Simulation summary

Formula; Case; Method; Remark; ΔETS relative to the clean surface (gas-phase reference for both) [eV]
dissociation of adsorbed SiH₃N(CH₃)₂ into adsorbed N(CH₃)₂ and SiH₃ on Si-terminated NbSi₂(101̄2) with 9.1 preadsorbed Cl atoms per nm²; 1.53 nm² of surface per periodic cell; optB88-vdW//rev-vdW-DF2; "the same calculation in rev-vdW-DF2 missed its lab check on clean surfaces' barriers; the layer has a lower arrangement that the search missed; the surface itself rearranges; the layer rearranges into a higher form than its reference, and a lower one may exist; the search may have missed a lower arrangement of the layer; may include a further rebuilding of the surface; it binds differently on the clean surface"; 2.08
surface step RuCl₄* + Si* → RuCl₃* + SiCl* on an Ru(0001) slab carrying 11.8 preadsorbed Si atoms per nm²; 1.02 nm² of surface per periodic cell; RPBE//rev-vdW-DF2; "the layer has a lower arrangement that the search missed; the barrier may be too high, as the path starts above the reactants' lowest state; the surface itself rearranges; a lower path, on which other bonds change too, may exist; only an estimate, as no saddle converged"; 1.02
the reaction SiH3Cl* → SiH2Cl* + H* on Si-terminated TaSi2(10-12) precovered with 7.9 CH3 per nm²; 1.53 nm² cell; RPBE//rev-vdW-DF2; "the layer has a lower arrangement that the search missed; the surface itself rearranges"; 1.11
reaction Ni(CH2CHCH2)2* → Ni(CH2CHCH2)* + CH2CHCH2* on Ni-terminated δ-Ni2Si(100) (axes b < a < c) precovered with 2.9 N(CH3)2 per nm²; 1.05 nm² of surface per periodic cell; rev-vdW-DF2; "this method missed its lab check on clean surfaces' barriers; the layer rearranges into a higher form than its reference, and a lower one may exist; the clean surface was searched harder than the layer; DFT didn't follow the whole path; it binds differently on the clean surface"; 1.55
reaction Rh(CH2CHCHCH2)(Cp)* → Rh(cyclo[CCHCHCHCH])(CH2CHCHCH2)* + H* on Rh(211) precovered with 11.2 H per nm²; 1.78 nm² of surface per periodic cell; rev-vdW-DF2; "this method missed its lab check on clean surfaces' barriers; it binds differently on the clean surface"; 1.01
dissociation of adsorbed SiH₃CH₃ into adsorbed CH₃ and SiH₃ on Si-terminated Mo₃Si(110) with 8.9 preadsorbed Cl atoms per nm²; 1.35 nm² of surface per periodic cell; optB88-vdW//rev-vdW-DF2; "the same calculation in rev-vdW-DF2 missed its lab check on clean surfaces' barriers; the layer rearranges into a higher form than its reference, and a lower one may exist; it binds differently on the clean surface"; 3.11
reaction Mo((CH₃)₃CN)2(N(CH₃)₂)2* → Mo((CH₃)₃CN)2(N(CH₃)₂)* + N(CH₃)₂* on Mo(110) precovered with 14.3 Zn per nm²; 1.75 nm² of surface per periodic cell; r2SCAN+rVV10//rev-vdW-DF2; "the same calculation in rev-vdW-DF2 missed its lab check on clean surfaces' barriers; DFT didn't follow the whole path; it binds differently on the clean surface"; 3.59
elementary step Ir(hfac)(CO)₂* → Ir(hfac)(CO)* + CO* on Al-precovered Ir(111) (11.2 Al/nm²); 1.61 nm² cell, hfac: hexafluoroacetylacetonate; r2SCAN+rVV10//rev-vdW-DF2; "the same calculation in rev-vdW-DF2 missed its lab check on clean surfaces' barriers; the surface itself rearranges; the search may have missed a lower arrangement of the layer; it binds differently on the clean surface"; -2.21
the reaction Pt(CH3)3(Cp)* → Pt(CH3)2(Cp)* + CH3* on Si-terminated PtSi(011) (axes b < a < c) precovered with 5.7 Cl per nm²; 1.58 nm² cell; optB88-vdW//rev-vdW-DF2; "the same calculation in rev-vdW-DF2 missed its lab check on clean surfaces' barriers; the surface itself rearranges; it binds differently on the clean surface"; 0.96
the reaction SiH3CH3* → CH3* + SiH3* on Si-terminated NiSi2(111) precovered with 1.7 PF3 per nm²; 1.15 nm² cell; optB88-vdW//rev-vdW-DF2; "the same calculation in rev-vdW-DF2 missed its lab check on clean surfaces' barriers; it binds differently on the clean surface"; -0.08
the reaction Sc(MeCp)3* → Sc(MeCp)2* + (MeCp)* on Al/Sc-terminated Al3Sc(111) precovered with 2.5 CH3CH(CH2)CH3 per nm²; 2.03 nm² cell; RPBE//rev-vdW-DF2; "the barrier may be too high, as the path starts above the reactants' lowest state; only an estimate, as no saddle converged; the clean surface's value is doubtful"; 1.64
reaction Ti(CH3)2Cp2* → Ti(cyclo[CCHCHCHCH])(CH3)2(Cp)* + H* on Si-terminated C54-TiSi2(111) precovered with 8.8 Cl per nm²; 1.82 nm² of surface per periodic cell; RPBE//rev-vdW-DF2; "the barrier may be far too high, as the path may not begin at the reactant's lowest pose; the surface itself rearranges; counts from the reactant's rearranged layer; the top may be too high, as its layer is in a higher form than the reactant's; may include a further rebuilding of the surface; it binds differently on the clean surface"; 2.02